Simulation summary

With transition-state theory on ωB97M-V//r2SCAN+rVV10, we obtain for the reaction Mo(CO)6 → Mo(CO)5* + CO at a full inhibitor layer of HCOOH (bound by HCOOH + NH2* → CHO2* + NH3; 4.3 per nm²), less one molecule per cell, on amorphous Si₃N₄ with 4.3 NH₂ and 4.3 NH per 100 Å² of surface (lateral cell area 1.16 nm², under 10 Pa of gas) (remark: not checked against measurements; its edge-sharing tetrahedra may be unusually reactive; one patch of a glass that a learned potential made; the slab has a lower form; with estimated vibrations) a common logarithm of the forward reaction rate coefficient (per second, from the adsorbed state) at 250 °C of -0.2.
Calculations on the reaction CF3C2H4SH → C3H4F3S* + H* (by S-H scission) on amorphous HfO₂ surface with an OH density of 6.7 nm⁻² (lateral cell area 1.19 nm², under 10 Pa of gas) with transition-state theory on HSE06-D3(BJ)//r2SCAN+rVV10 (remark: r2SCAN+rVV10 missed its lab check on sticking probabilities; one patch of a glass that a learned potential made; with estimated vibrations) yield a common logarithm of the forward reaction rate coefficient (per second, from the adsorbed state) at 250 °C of 12.8.
With transition-state theory on ωB97M-V//r2SCAN+rVV10, we obtain for the reaction C3H9Si* + H2 → C3H10Si + H* at a full inhibitor layer of (dimethylamino)trimethylsilane (bound by SiMe3(NMe2) + H* → SiC3H9* + C2H7N; 3.9 per nm²) on amorphous Ta₂O₅ surface with an OH density of 4.7 nm⁻² (lateral cell area 1.27 nm², under 10 Pa of gas) (remark: r2SCAN+rVV10 missed its lab check on layers' densities and losses; one patch of a glass that a learned potential made; the slab has a lower form; with estimated vibrations) a common logarithm of the forward reaction rate coefficient (per second, from the adsorbed state) at 250 °C of -14.2.
With transition-state theory on HSE06-D3(BJ)//r2SCAN+rVV10, we obtain for the reaction O-H* + HfCp(OMe)3 → O-Hf(OMe)3* + CpH (HfCp(OMe)3 = (cyclopentadienyl)trimethoxohafnium) on methylated amorphous SiO2 (a model of SiOCH), with 2.8 Si-CH3 and 1.4 OH per nm² (1.45 nm² cell, gas at 10 Pa) (remark: r2SCAN+rVV10 missed its lab check on sticking probabilities; one patch of a glass that a learned potential made; the slab may have a lower form; with estimated vibrations) a common logarithm of the forward reaction rate coefficient (per second, from the adsorbed state) at 250 °C of 4.1.
Calculations on the reaction HfCp(NMe2)3 → Hf(C5H5)(NMe2)2* + NMe2* (HfCp(NMe2)3 = (cyclopentadienyl)tris(dimethylamido)hafnium) at a full inhibitor layer of acetylacetone (enol) (bound by Hacac → C5H7O2* + ½ H2; 2.7 per nm²) on bare (110) face of tungsten (lateral cell area 1.48 nm², under 10 Pa of gas) with transition-state theory on rev-vdW-DF2//r2SCAN+rVV10 (remark: not checked against measurements; from a constrained structure, not a true saddle; with estimated vibrations) yield a common logarithm of the forward reaction rate coefficient (per second, from the adsorbed state) at 250 °C of -50.5.
Calculations on the reaction [C2H3O2]* + Ru(tmm)(CO)3 → [C2H3O2]Ru(tmm)(CO)2* + CO (Ru(tmm)(CO)3 = tricarbonyl(trimethylenemethane)ruthenium) at a full inhibitor layer of acetic acid (bound by AcOH + OH* → C2H3O2* + H2O; 4.1 per nm²) on amorphous TiO₂ surface with an OH density of 4.1 nm⁻² (lateral cell area 1.46 nm², under 10 Pa of gas) with transition-state theory on HSE06-D3(BJ)//r2SCAN+rVV10 (remark: not checked against measurements; an unconfirmed saddle; one patch of a glass that a learned potential made; with estimated vibrations) yield a common logarithm of the forward reaction rate coefficient (per second, from the adsorbed state) at 250 °C of -6.2.
With transition-state theory on optB88-vdW//r2SCAN+rVV10, we obtain for the reaction Ru(cymene)(chd) → Ru(cymene)* + chd* (Ru(cymene)(chd) = (1,3-cyclohexadiene)(p-cymene)ruthenium) at a full inhibitor layer of bis(dimethylamino)dimethylsilane (bound by SiMe2(NMe2)2 → SiC6H17N2* + ½ H2; 1.9 per nm²) on bare (0001) face of ruthenium (lateral cell area 1.57 nm², under 10 Pa of gas) (remark: not checked against measurements; from a constrained structure, not a true saddle; the inhibitors move aside, over an unknown barrier; the top may be a constrained point on the way into the layer; with estimated vibrations) a common logarithm of the forward reaction rate coefficient (per second, from the adsorbed state) at 250 °C of -31.3.
With transition-state theory on rev-vdW-DF2//r2SCAN+rVV10, we obtain for the reaction Si-H* + MoO2Cl2 → Si-MoO2Cl* + HCl at a full inhibitor layer of butylphosphonic acid (bound by BuPO3H2 + H* → PC4H10O3* + H2; 5.1 per nm²), less one molecule per cell, on H-terminated Si(100)-(2×1), one H per surface dimer atom (lateral cell area 1.18 nm², under 10 Pa of gas) (remark: not checked against measurements; a higher saddle may lie on the way; from a constrained structure, not a true saddle; the true top may be higher; with estimated vibrations) a common logarithm of the forward reaction rate coefficient (per second, from the adsorbed state) at 400 °C of -7.5.
Calculations on the reaction RuCpEt(CO)2 → Ru(C5H5)Et(CO)* + CO* (RuCpEt(CO)2 = dicarbonyl(cyclopentadienyl)(ethyl)ruthenium) on bare (110) face of molybdenum (lateral cell area 1.12 nm², under 10 Pa of gas) with transition-state theory on rev-vdW-DF2//r2SCAN+rVV10 (remark: this method missed its lab check on sticking probabilities) yield a common logarithm of the forward reaction rate coefficient (per second, from the adsorbed state) at 250 °C of 11.9.
With transition-state theory on rev-vdW-DF2//r2SCAN+rVV10, we obtain for the reaction Hf(NMe2)4 → Hf(NMe2)3* + NMe2* (Hf(NMe2)4 = tetrakis(dimethylamido)hafnium) at a full inhibitor layer of ethanol (bound by EtOH + OH* → C2H5O* + H2O; 5.6 per nm²) on Cu₂O(100) with 5.6 bridging OH/nm² (model of native copper oxide) (lateral cell area 1.43 nm², under 10 Pa of gas) (remark: not checked against measurements; a surface atom is drawn up, over an unknown barrier; from a constrained structure, not a true saddle; with estimated vibrations) a common logarithm of the forward reaction rate coefficient (per second, from the adsorbed state) at 250 °C of -32.5.
With transition-state theory on optB88-vdW//r2SCAN+rVV10, we obtain for the reaction Mo(PhEt)2 → Mo(PhEt)* + PhEt* (Mo(PhEt)2 = bis(ethylbenzene)molybdenum) at a full inhibitor layer of bis(dimethylamino)dimethylsilane (bound by SiMe2(NMe2)2 → SiC4H12N* + C2H6N*; 1.1 per nm²) on bare TiN(100) (1.78 nm² cell, gas at 10 Pa) (remark: not checked against measurements; from a constrained structure, not a true saddle; with estimated vibrations) a common logarithm of the forward reaction rate coefficient (per second, from the adsorbed state) at 250 °C of -30.2.
Calculations on the reaction [C6H6N]* + HfCpCl3 → Cl* + [C6H6N]Hf(C5H5)Cl2 (HfCpCl3 = trichloro(cyclopentadienyl)hafnium) at a full inhibitor layer of aniline (bound by aniline → C6H6N* + ½ H2; 5.4 per nm²), less one molecule per cell, on bare (111) face of copper (lateral cell area 1.48 nm², under 10 Pa of gas) with transition-state theory on rev-vdW-DF2//r2SCAN+rVV10 (remark: not checked against measurements; a lower path may exist; with estimated vibrations) yield a common logarithm of the forward reaction rate coefficient (per second, from the adsorbed state) at 250 °C of -14.5.
Calculations on the reaction aniline → NHPh* + H* (by N-H scission) on native oxide of molybdenum, modeled as amorphous MoO₃ with 4.1 OH per nm² (lateral cell area 1.46 nm², under 10 Pa of gas) with transition-state theory on rev-vdW-DF2//r2SCAN+rVV10 (remark: this method missed its lab check on sticking probabilities; a spin crossing wasn't calculated; an electron probably moves on adsorption; its electronic state is in doubt; one patch of a glass that a learned potential made; the adsorbed molecule is an ion; the path was followed in a higher electronic state; with estimated vibrations) yield a common logarithm of the forward reaction rate coefficient (per second, from the adsorbed state) at 250 °C of 1.1.
Calculations on the reaction [C5H5N]* + Mo(CO)6 → [C5H5N]Mo(CO)5* + CO at a full inhibitor layer of pyridine (bound by pyridine → pyridine*; 0.9 per nm²) on amorphous Al₂O₃ surface with an OH density of 7.2 nm⁻² (lateral cell area 1.11 nm², under 10 Pa of gas) with transition-state theory on optB88-vdW//r2SCAN+rVV10 (remark: not checked against measurements; from a constrained structure, not a true saddle; one patch of a glass that a learned potential made; the slab has a lower form; with estimated vibrations) yield a common logarithm of the forward reaction rate coefficient (per second, from the adsorbed state) at 250 °C of -10.4.
With transition-state theory on HSE06-D3(BJ)//r2SCAN+rVV10, we obtain for the reaction Hf(NMe2)4 → Hf(NMe2)3* + NMe2* (Hf(NMe2)4 = tetrakis(dimethylamido)hafnium) on amorphous InGaZnO₄ surface with an OH density of 6.9 nm⁻² (lateral cell area 1.16 nm², under 10 Pa of gas) (remark: r2SCAN+rVV10 missed its lab check on sticking probabilities; a lower, reacted state exists; crowded by its periodic images; one patch of a glass that a learned potential made; the saddle may be that of another motion; the slab has a lower form; with estimated vibrations) a common logarithm of the forward reaction rate coefficient (per second, from the adsorbed state) at 250 °C of 3.2.